DFT results

Formula	Space group	Theory	Result
Y5NiRh4	P4/mmm	r2SCAN	ħω_p (intraband, unscreened) 4.35 eV; smallest principal value of unscreened ħω_p 3.98 eV; lowest-energy plasmon 11.37 eV; −ε1/ε2 at 633 nm 0.48; percentage of solar radiation absorbed by an opaque slab 40 %; light transmittance τv of a 10 nm layer 46 %
tetragonal SnRh4Y2Ge3	P-4m2	r2SCAN	ħω_p (intraband, unscreened) 4.17 eV; smallest principal value of unscreened ħω_p 3.47 eV; lowest-energy plasmon 16.60 eV; −ε1/ε2 at 633 nm 0.26; percentage of solar radiation absorbed by an opaque slab 42 %; light transmittance τv of a 10 nm layer 33 %
Y5In2Si2	Cmce	r2SCAN	ħω_p (intraband, unscreened) 2.34 eV; smallest principal value of unscreened ħω_p 1.53 eV; lowest-energy plasmon 13.47 eV; percentage of solar radiation absorbed by an opaque slab 48 %; light transmittance τv of a 10 nm layer 33 %; hyperbolic spectral bandwidth Δ(ħω) 0.00 eV
hexagonal PtMg3	P6_3/mmc	r2SCAN	ħω_p (intraband, unscreened) 5.98 eV; smallest principal value of unscreened ħω_p 5.80 eV; lowest-energy plasmon 12.90 eV; −ε1/ε2 at 633 nm 0.51; percentage of solar radiation absorbed by an opaque slab 30 %; light transmittance τv of a 10 nm layer 32 %
NdRu2P2	I4/mmm	r2SCAN	ħω_p (intraband, unscreened) 4.73 eV; smallest principal value of unscreened ħω_p 3.99 eV; lowest-energy plasmon 19.47 eV; percentage of solar radiation absorbed by an opaque slab 49 %; light transmittance τv of a 10 nm layer 32 %; hyperbolic spectral bandwidth Δ(ħω) 0.00 eV
SnBiP	C2/m	r²SCAN+rVV10	ħω_p (intraband, unscreened) 6.18 eV; smallest principal value of unscreened ħω_p 4.55 eV; lowest-energy plasmon 15.13 eV; −ε1/ε2 at 633 nm 0.64; percentage of solar radiation absorbed by an opaque slab 29 %; light transmittance τv of a 10 nm layer 19 %
monoclinic AuPd3Sb	C2/c	r2SCAN	ħω_p (intraband, unscreened) 5.30 eV; smallest principal value of unscreened ħω_p 3.88 eV; −ε1/ε2 at 633 nm 0.37; percentage of solar radiation absorbed by an opaque slab 37 %; light transmittance τv of a 10 nm layer 31 %; hyperbolic spectral bandwidth Δ(ħω) 0.00 eV
rhombohedral PtRu2Y4	R-3m	r2SCAN	ħω_p (intraband, unscreened) 3.33 eV; smallest principal value of unscreened ħω_p 2.98 eV; lowest-energy plasmon 11.04 eV; −ε1/ε2 at 633 nm 0.38; percentage of solar radiation absorbed by an opaque slab 41 %; light transmittance τv of a 10 nm layer 30 %
PuNi3-type Ir3Y	-	r2SCAN	ħω_p (intraband, unscreened) 3.12 eV; smallest principal value of unscreened ħω_p 2.98 eV; lowest-energy plasmon 14.93 eV; −ε1/ε2 at 633 nm 0.32; percentage of solar radiation absorbed by an opaque slab 35 %; light transmittance τv of a 10 nm layer 16 %
Sc5Se7	C2/m	r2SCAN	ħω_p (intraband, unscreened) 1.89 eV; smallest principal value of unscreened ħω_p 0.81 eV; lowest-energy plasmon 18.58 eV; percentage of solar radiation absorbed by an opaque slab 71 %; light transmittance τv of a 10 nm layer 62 %; hyperbolic spectral bandwidth Δ(ħω) 0.17 eV
La2YZnO	P4/mmm	r2SCAN	ħω_p (intraband, unscreened) 4.09 eV; smallest principal value of unscreened ħω_p 4.00 eV; lowest-energy plasmon 8.25 eV; −ε1/ε2 at 633 nm 0.29; percentage of solar radiation absorbed by an opaque slab 40 %; light transmittance τv of a 10 nm layer 25 %
hexagonal AuUGe	P6_3/mmc	r2SCAN	ħω_p (intraband, unscreened) 1.68 eV; lowest-energy plasmon 14.18 eV; percentage of solar radiation absorbed by an opaque slab 49 %; light transmittance τv of a 10 nm layer 23 %; avg. Im ε_inter for λ from 800 to 2500 nm 23